When Ga3AsTeSe2 [Cm] is calculated with r²SCAN+rVV10 and r²SCAN, the elastic modulus c44 is 36.1 GPa, the elastic modulus c55 is 23.6 GPa, the elastic modulus c66 is 16.7 GPa, the elastic modulus c15 is -9.7 GPa, the elastic modulus c25 is 3.0 GPa and the elastic modulus c35 is -13.7 GPa.
When low-temperature argyrodite Li₆AsS₅I is calculated with r2SCAN meta-GGA, the elastic modulus c46 is -1.0 GPa.